DFT results

Formula, Symmetry, System, Method, Remark, Result
trigonal NaCaLaF6, "P3, #143", -2% equibiaxial strain in (0001), vdW-DF3-opt1, -, energy relative to the unstrained structure 4.408 meV/atom; half-trace of the in-plane stress tensor (compression negative) -2.688 GPa
cubic CaSiO3 perovskite, "Pm-3m, #221", +1.5% equibiaxial strain in (110), optPBE-vdW, -, energy relative to the unstrained structure 6.133 meV/atom; half-trace of the in-plane stress tensor (compression negative) 7.199 GPa
MgSiO3 post-perovskite, -, "uniaxially strained by +2% along [010], zero transverse strain", PET-OMat-S (machine-learned potential), -, "energy relative to the unstrained structure 4.055 meV/atom; σ (uniaxial, tension positive) 7.570 GPa"
cubic ZrRu2Sn, "Fm-3m, #225", +0.5% equibiaxial strain in (001), HSE06, -, energy relative to the unstrained structure 1.100 meV/atom; half-trace of the in-plane stress tensor (compression negative) 2.133 GPa
tetragonal KCuO, "I4/mmm, #139", +1.5% equibiaxial strain in (001), r2SCAN+D3(BJ), -, energy relative to the unstrained structure 2.260 meV/atom; half-trace of the in-plane stress tensor (compression negative) 1.225 GPa
rhombohedral NiRhF6, "R-3, #148", +1.2% equibiaxial strain in (0001), PET-OMat-S (machine-learned potential), -, energy relative to the unstrained structure 0.438 meV/atom; half-trace of the in-plane stress tensor (compression negative) 0.452 GPa
rock-salt GaN, -, +2% [001] uniaxial strain, r²SCAN, -, "energy relative to the unstrained structure 2.837 meV/atom; σ (uniaxial, tension positive) 4.696 GPa"
rhombohedral SiP, "R-3m, #166", "+2% biaxial strain in (0001), no Poisson relaxation", BLYP+D3, -, energy relative to the unstrained structure 9.755 meV/atom; half-trace of the in-plane stress tensor (compression negative) 3.383 GPa
CdZn3Se2Te2, Pm, -2.4% biaxial strain in the (010) plane, r²SCAN, -, energy relative to the unstrained structure 9.674 meV/atom; half-trace of the in-plane stress tensor (compression negative) -2.398 GPa
SnSi3Ge6, Cm, +3.38% shear strain between [010] and [100], PBEsol, -, energy relative to the unstrained structure 3.105 meV/atom; stress in shear 1.283 GPa
orthorhombic In2Ga2N3As, "Pmm2, #25", +1.2% equibiaxial strain in (010), PET-OMAD-S (machine-learned potential), -, energy relative to the unstrained structure 2.803 meV/atom; half-trace of the in-plane stress tensor (compression negative) 2.304 GPa
tetragonal Cs2PtF4Cl2, "I4/mmm, #139", "uniaxially strained by +2% along [001], zero transverse strain", r2SCAN+SOC, -, "energy relative to the unstrained structure 0.529 meV/atom; σ (uniaxial, tension positive) 0.354 GPa"
In4Sb3Bi, P-43m, +4.5% biaxial strain in the (001) plane, MACE-MPA-0 (machine-learned potential), -, energy relative to the unstrained structure 17.88 meV/atom; half-trace of the in-plane stress tensor (compression negative) 1.716 GPa
tetragonal Ba2IrO4, "I4/mmm, #139", +2.4% [100]/[001] shear strain, PET-OMat-S (machine-learned potential), -, energy relative to the unstrained structure 1.248 meV/atom; stress in shear 1.085 GPa
tetragonal AlB2N2P, "I-4m2, #119", +1.5% [001] uniaxial strain, PET-OMAD-S (machine-learned potential), -, "energy relative to the unstrained structure 2.139 meV/atom; σ (uniaxial, tension positive) 4.783 GPa"
AgCuF6, R-3, "+2.4% biaxial strain in the (11-20) plane, other dimensions held", r²SCAN, doubtful: two programs disagree under PBEsol, energy relative to the unstrained structure 4.635 meV/atom
orthorhombic ordered In0.25Ga0.75P0.75As0.25, "Amm2, #38", +0.5% [001] uniaxial strain, PBEsol, -, "energy relative to the unstrained structure 0.138 meV/atom; σ (uniaxial, tension positive) 0.404 GPa"
chalcopyrite CuBSe2, -, "uniaxially strained by -4.5% along [001], zero transverse strain", PBEsol+D3, -, "energy relative to the unstrained structure 14.29 meV/atom; σ (uniaxial, tension positive) -6.630 GPa"
cubic Ba2LuPO6, "Fm-3m, #225", +1.6% equibiaxial strain in (001), PET-MAD-S 1.6 (machine-learned potential), -, energy relative to the unstrained structure 6.219 meV/atom; half-trace of the in-plane stress tensor (compression negative) 4.828 GPa
tetragonal ordered Ta0.5Nb0.5Mo3, "P4/mmm, #123", "+2% biaxial strain in (100), no Poisson relaxation", PET-MAD-S 1.6 (machine-learned potential), -, energy relative to the unstrained structure 15.65 meV/atom; half-trace of the in-plane stress tensor (compression negative) 7.466 GPa
rhombohedral Sr2AsBr, "R-3m, #166", "+3.6% biaxial strain in (0001), no Poisson relaxation", r²SCAN, -, energy relative to the unstrained structure 20.47 meV/atom; half-trace of the in-plane stress tensor (compression negative) 2.551 GPa
tetragonal Pb6CdSe7, "I4/mmm, #139", -1% equibiaxial strain in (110), r²SCAN, -, energy relative to the unstrained structure 2.411 meV/atom; half-trace of the in-plane stress tensor (compression negative) -1.393 GPa
trigonal GaAl2P3, "P3m1, #156", +1% [0001] uniaxial strain, rSCAN, -, "energy relative to the unstrained structure 0.989 meV/atom; σ (uniaxial, tension positive) 1.632 GPa"
ScAuGe, F-43m, +1.6% uniaxial strain along [111], LDA, -, "energy relative to the unstrained structure 2.456 meV/atom; σ (uniaxial, tension positive) 2.566 GPa"
Heusler TiFe2Sn, -, +3.6% [001]/[110] shear strain, r²SCAN, -, energy relative to the unstrained structure 7.072 meV/atom; stress in shear 4.685 GPa
tetragonal Ga2AlN3, "I-4m2, #119", +1.6% [110] uniaxial strain, r²SCAN, -, "energy relative to the unstrained structure 1.641 meV/atom; σ (uniaxial, tension positive) 3.094 GPa"
rhombohedral ordered Ge0.1Sn0.9, "R3m, #160", +3% equibiaxial strain in (0001), GFN1-xTB (tight binding), -, energy relative to the unstrained structure 17.38 meV/atom; half-trace of the in-plane stress tensor (compression negative) 2.716 GPa
rhombohedral ordered HgSe0.5Te0.5, "R3m, #160", +4.5% equibiaxial strain in (11-20), SG4, -, energy relative to the unstrained structure 26.71 meV/atom; half-trace of the in-plane stress tensor (compression negative) 2.988 GPa
orthorhombic CaGeO3 perovskite, -, "uniaxially strained by +1% along [001], zero transverse strain", r2SCAN+D3(BJ), -, "energy relative to the unstrained structure 1.123 meV/atom; σ (uniaxial, tension positive) 3.489 GPa"
KTaO3, Pm-3m, "+2.4% uniaxial strain along [001], other dimensions held", vdW-DF-C09, -, "energy relative to the unstrained structure 9.607 meV/atom; σ (uniaxial, tension positive) 9.755 GPa"
bct Si, "I4/mmm, #139", -0.75% [001] uniaxial strain, spline MEAM (force field), -, "energy relative to the unstrained structure 0.559 meV/atom; σ (uniaxial, tension positive) -1.172 GPa"
tetragonal CuInSiS4, "I-4, #82", -1% equibiaxial strain in (001), r2SCAN+D4, -, energy relative to the unstrained structure 0.591 meV/atom; half-trace of the in-plane stress tensor (compression negative) -0.448 GPa